1. formation of cyclo[CH₂CH₂CH₂CH₂CH]* and H* from cyclo[CH₂CH₂CH₂CH₂CH₂]* on the Pt(111) facet: harmonic transition-state theory on r2SCAN+rVV10//rev-vdW-DF2 (remark: the same calculation in rev-vdW-DF2 missed its lab check on barriers) lg(k_fwd/s⁻¹) at 200 °C 7.6, lg(k_fwd/s⁻¹) at 300 °C 8.6, lg(k_fwd/s⁻¹) at 400 °C 9.2, log10 of the reverse rate coefficient in s⁻¹ per surface site at 300 °C, for unit coverages of the reacting species 5.2, log10 of the reaction probability per incident gas molecule at 300 °C -0.6